When BaSrCrTaO6 in F-43m is calculated with WC (remark: not the ground state), the highest spin moment of any atom is 2.564 Bohr magnetons.
We ran r²SCAN on Al$_4$N$_3$P in Pm, No. 6 (+3% (001) biaxial strain) and found that its atomic volume is 13 Å^3/atom.
We ran GGA-PBEsol on Ga4NP2Sb in P3m1 and found that its compression modulus is 80 GPa.
When MnFeIr$_2$ in I$\bar{4}$m2, No. 119 is calculated with GGA-PBEsol (remark: doubtful), the average DOS within approximately ±0.2 eV of the Fermi level is 1.121 states/eV per atom, the ⟨v$_F$⟩ is 3.063 10⁵ m/s, the spin polarization around the Fermi energy is 18.21 %, the Hill shear modulus is 176.1 GPa, the E$_{VRH}$ is 436.0 GPa and the elastic constant C$_{11}$ is 456.5 GPa.
When Ti$_2$GaSn in I$\bar{4}$m2, No. 119 is calculated with r²SCAN, the frequency of the lowest Γ-point optical mode (negative values denote imaginary frequencies) is 131.0 cm⁻¹, the ab-plane electron-phonon resistivity at 300 K is 30.64 μΩ-cm, the c-axis electron-phonon resistivity at 300 K is 27.32 μΩ-cm, the λ$_{ep}$ is 0.326 and the electron mean free path at 300 K is 5.328 nm.
When Li$_2$NaInCl$_6$ in R3, No. 146 (-2.4% (10$\bar{1}$0) biaxial strain) is calculated with DFT-LDA, the atomic volume is 20 Å^3/atom.
We ran HSE on Al$_3$InN$_2$PAs in Pmm2, No. 25 and found that its atomic volume is 16 Å^3/atom.
We ran BEEF-vdW on TaWRu6 in P4/mmm and found that its average DOS within approximately ±0.2 eV of the Fermi level is 1.117 states/eV per atom.
We ran HSE06+D3(BJ) on SrThBr$_6$ in C2/m, No. 12 and found that its compression modulus is 18 GPa.
We ran SCAN on CrWSb$_4$ in I422, No. 97 (remark: doubtful: it includes the strain energy of another functional's geometry) and found that its E$_{mix}$ (ref. CrSb$_2$ and WSb$_2$, both I4/mcm) is -4.204 meV/atom.
When Ba2MgS2I2 in I4/mmm is calculated with LAK, the effective mass of electrons is 0.50 m0.
We ran HSE on LaY3O in P4/mmm and found that its theoretical energy gap is 0.0 eV.
We ran MACE-MPA-0 (machine-learned potential) on Ba$_3$GeO$_5$ in P$\bar{4}$3m, No. 215 and found that its polycrystalline P-wave velocity is 4.394 km s⁻¹, its v$_t$ (polycrystal) is 2.175 km s⁻¹ and its Debye temperature from elastic constants is 267.6 K.
We ran GGA-PBEsol on Sr2AgGa in Amm2 and found that its ν$_{VRH}$ is 0.321, its polycrystalline P-wave velocity is 3.127 km s⁻¹, its v$_t$ (polycrystal) is 1.604 km s⁻¹ and its Debye temperature from elastic constants is 171.7 K.
We ran r2SCAN50 on Cd$_2$SnS$_4$ in I$\bar{4}$2m, No. 121 and found that its theoretical energy gap is 5.2 eV.
When SeO2 in Pmc21 is calculated with r2SCAN+D3(BJ) (remark: without LO-TO splitting), the highest-frequency Γ mode without LO–TO splitting is 933 cm⁻¹.
When Zr$_2$TiAu in P4/mmm, No. 123 is calculated with HISS, the elastic constant C$_{13}$ is 102.7 GPa, the elastic constant C$_{33}$ is 182.8 GPa, the elastic constant C$_{44}$ is 78.63 GPa, the ν$_{VRH}$ is 0.287, the polycrystalline P-wave velocity is 4.846 km s⁻¹ and the v$_t$ (polycrystal) is 2.648 km s⁻¹.
When ZrRuPdSi2 in I-4m2 is calculated with HISS, the theoretical energy gap is 0.0 eV.
We ran PET-OMat-S (machine-learned potential) on MgYPtGe$_2$ in I$\bar{4}$m2, No. 119 and found that its elastic constant C$_{44}$ is 45.23 GPa, its ν$_{VRH}$ is 0.310, its polycrystalline P-wave velocity is 4.377 km s⁻¹, its v$_t$ (polycrystal) is 2.298 km s⁻¹ and its Debye temperature from elastic constants is 286.6 K.
We ran rSCAN on HfCu2In in Fm-3m and found that its atomic volume is 16 Å^3/atom.
We ran GGA-PBEsol on MgNb$_2$Ru$_3$ in P4/mmm, No. 123 (remark: without LO-TO splitting) and found that its highest-frequency Γ mode without LO–TO splitting is 339 cm⁻¹.
When ThCr2Si2-type LaCo$_2$P$_2$ in I4/mmm, No. 139 (pressure: 4 GPa) is calculated with GGA-PBEsol, the atomic volume is 15 Å^3/atom.
We ran r²SCAN on CsSrIrH6 in F-43m and found that its effective mass of electrons is 0.89 m0.
When TaGaCo2 in I4/mmm is calculated with PBEsol+SOC, the average DOS within approximately ±0.4 eV of the Fermi level is 0.557 states/eV per atom, the highest spin moment of any atom is 0.961 Bohr magnetons and the largest single-atom μ$_{orb}$ (magnitude) is 0.057 Bohr magnetons.